Formula	Symmetry	System	Functional	Remark	Result	experiment
ordered K0.5Na0.5Cl	#164	-	TASK	-	directional harmonic mean hole mass ⟨1/m_h*⟩⁻¹ 2.028 m₀	-
Ca1 H1 Li1 O4 Si1	#4	-	rSCAN	-	directional harmonic mean hole mass ⟨1/m_h*⟩⁻¹ 1.614 m₀	-
MgZn2O3	Cmc21	-1.5% biaxial strain in the (001) plane	LDA	-	directional harmonic mean hole mass ⟨1/m_h*⟩⁻¹ 0.776 m₀	-
Rb2SnF6	P-3	+3.6% shear strain between [0001] and [1-100]	PBE	doubtful	directional harmonic mean hole mass ⟨1/m_h*⟩⁻¹ 8.551 m₀	-
Ta2O5	Cmmm	+3% uniaxial strain along [100], other dimensions held	r²SCAN	-	directional harmonic mean hole mass ⟨1/m_h*⟩⁻¹ 2.286 m₀	-
Cd1 Mg2 O6 Zn3	#156	-1% biaxial strain parallel to (11-20)	PBE	-	directional harmonic mean hole mass ⟨1/m_h*⟩⁻¹ 1.151 m₀; strain-induced change in total energy 1.962 meV atom⁻¹; average in-plane stress (tensile positive) -2.858 GPa	-
F1 O2 Ta1	#131	under an applied pressure of 1.5 GPa	PBE	doubtful	directional harmonic mean hole mass ⟨1/m_h*⟩⁻¹ 2.165 m₀	-
In1 N6 Sc5	#12	-	PBEsol	-	directional harmonic mean hole mass ⟨1/m_h*⟩⁻¹ 0.524 m₀; Voigt–Reuss–Hill shear modulus 145.2 GPa; Young's modulus (Voigt–Reuss–Hill average) 353.1 GPa; Poisson's ratio (Hill) 0.216; polycrystalline longitudinal elastic wave velocity v_l 8.819 km/s	-
Bi1 C2 Nb1	#160	-	PBE+D3(BJ)	-	directional harmonic mean hole mass ⟨1/m_h*⟩⁻¹ 0.590 m₀	-
Hf1 O9 Sn2 Sr3	#123	-	r²SCAN	-	directional harmonic mean hole mass ⟨1/m_h*⟩⁻¹ 1.692 m₀	-
BiInO3	R32	-	PBEsol	-	directional harmonic mean hole mass ⟨1/m_h*⟩⁻¹ 1.289 m₀	-
CdP2	Pna21	-	AM05	-	directional harmonic mean hole mass ⟨1/m_h*⟩⁻¹ 0.545 m₀	-
Mo4S7Se	Cm	-	r2SCAN+rVV10	-	directional harmonic mean hole mass ⟨1/m_h*⟩⁻¹ 0.707 m₀	-
CGeSi14	P-4m2	-	r²SCAN	doubtful	directional harmonic mean hole mass ⟨1/m_h*⟩⁻¹ 0.228 m₀	-
Ba1 O6 Pb1 Sn2	#38	-	PBE+D3(BJ)	-	directional harmonic mean hole mass ⟨1/m_h*⟩⁻¹ 1.430 m₀	-
InScGaAlO6	R3	-	PBEsol	doubtful	directional harmonic mean hole mass ⟨1/m_h*⟩⁻¹ 6.475 m₀	-
LaYO3	P3m1	-2.25% uniaxial strain along [1-100], other dimensions held	PBE	doubtful	directional harmonic mean hole mass ⟨1/m_h*⟩⁻¹ 1.147 m₀	-
Ga4Te2SeS	P3m1	-	r2SCAN+D3(BJ)	-	directional harmonic mean hole mass ⟨1/m_h*⟩⁻¹ 0.291 m₀	-
La1 Nb1 O8 Si2	#119	+2.4% equibiaxial strain in (100), other strain components zero	PBE	-	directional harmonic mean hole mass ⟨1/m_h*⟩⁻¹ 1.201 m₀	-
Fe2Ga3Al3	P2/m	+1.5% biaxial strain in the (001) plane	PBE	doubtful	directional harmonic mean hole mass ⟨1/m_h*⟩⁻¹ 1.253 m₀	-
Br1 S1	#41	-	LDA	doubtful: it relaxed to a cell whose proportions differ from the given one's by over 8%	directional harmonic mean hole mass ⟨1/m_h*⟩⁻¹ 0.864 m₀	-
chalcopyrite-type ZnGeP2	-	-3% equibiaxial strain in (001), other strain components zero	r²SCAN	-	directional harmonic mean hole mass ⟨1/m_h*⟩⁻¹ 0.222 m₀; strain-induced change in total energy 24.33 meV atom⁻¹; average in-plane stress (tensile positive) -6.830 GPa	unstrained ZnGeP2 (I-42d): hole mass 0.5 m_e (260 to 430 K, transport)
BaAl2B2O7	R32	+3% biaxial strain in the (0001) plane, other dimensions held	PBEsol	doubtful	directional harmonic mean hole mass ⟨1/m_h*⟩⁻¹ 4.714 m₀	-
Ca1 Cu2 Si1 Te4	#121	-	PBE	-	directional harmonic mean hole mass ⟨1/m_h*⟩⁻¹ 0.484 m₀	-